Simulation summary

We ran DFT-r2SCAN on the N–vacancy complex in Au (Fm-3m, No. 225) (N next to 3 Au) and found that its N vibrational energy ħω (lowest of three modes, frozen host lattice) is 43 meV, its intermediate ħω of the three localized N modes in a rigid host lattice is 50 meV and its highest vibrational mode energy ħω of N (host atoms fixed) is 50 meV.